Simulation summary

With mBEEF, we obtain for monoclinic Al2ZnSnN4 (aluminum zinc tin nitride) in #6 a CBM effective mass of 0.19 m0. With TASK, we obtain for HfGeN2O in Cc (-1.5% biaxial strain in the (001) plane) a harmonic mean of the directional hole effective masses of 2.627 m0. Calculations on tetragonal Tl-Ga compound TlGa2 in #139 with SevenNet-l3i5 (machine-learned potential) yield a mean atomic volume of 24 Å^3/atom. With r2SCAN, we obtain for TlCu3Se2 in C2/m a mean atomic volume of 20 Å^3/atom. Calculations on tetragonal Sr2Y2O5 (strontium yttrium oxide) in #123 with LDA (VWN) yield a CBM effective mass of 0.37 m0. With PET-OMat-S (machine-learned potential), we obtain for Ti4O5 in I4/m (+2% biaxial strain in the (100) plane) an elastic strain energy of 8.954 meV/atom and an average in-plane stress (σxx + σyy)/2 (tensile > 0) of 7.165 GPa. Calculations on InAl5As3P3 in P3m1 (-2.25% uniaxial strain along [11-20]) with GLLB-SC yield a harmonic mean of the directional hole effective masses of 0.321 m0. Calculations on RuO4 in C2/c (+2% biaxial strain in the (001) plane, other dimensions held) with PET-OMat-S+D3(BJ) (machine-learned potential) yield an elastic strain energy of 1.218 meV/atom and an average in-plane stress (σxx + σyy)/2 (tensile > 0) of 0.551 GPa. With r2SCAN, we obtain for tetragonal Sc-Hf-Zn compound Sc3HfZn4 in #123 a D(E) averaged from about 0.2 eV below to about 0.2 eV above EF of 0.752 states/eV per atom, a G_Hill of 51.13 GPa, an isotropic Young's modulus in the Voigt–Reuss–Hill (VRH) scheme of 129.3 GPa, a C11 of 125.8 GPa, a C12 of 75.50 GPa and a C13 of 72.78 GPa. With r2SCAN, we obtain for tetragonal Fe2CoAlC (iron cobalt aluminum carbide) in #123 (at 1.5 GPa) a D(E) averaged from about 0.2 eV below to about 0.2 eV above EF of 0.516 states/eV per atom, a spin polarization ratio near the Fermi energy of -37.54 % and a maximum local spin moment of 2.098 μ_B. With r2SCAN, we obtain for PdBiSn in R3m (remark: doubtful) a ⟨vF⟩ of 8.271 10⁵ m/s. Calculations on orthorhombic Au2O (gold oxide) in #74 with HSE06 (remark: doubtful: it includes the strain energy of another functional's geometry) yield an E_form of 0.3 eV atom⁻¹.